Computed values

Calculations on gaseous NbH (name: niobium monohydride) with ωB97M-V//ωB97X-D3(BJ) (remark: a ground state's spin is unsure) yield a Nb 5s character of the added electron's orbital in the geometry-optimised anion of 75 %, a Nb 4d character of the added electron's orbital in the geometry-optimised anion of 9 %, a H 1s character of the added electron's orbital in the geometry-optimised anion of 5 %, a contribution from outside the free atoms' occupied shells to the extra electron's orbital in the optimised anion of 11 % and a root-mean-square (RMS) radius of the orbital occupied by the extra electron in the geometry-optimized anion of 2.8 Å.